1. Ba2 Br1 F2 I1 (space group P4mm), 1:1 superlattice: DFT-r2SCAN volume per atom 27.8 Å³ per atom
2. Ag1 Cu2 In1 (space group P4/mmm): PBE+D4 DOS within ~0.4 eV of EF 0.269 states/eV per atom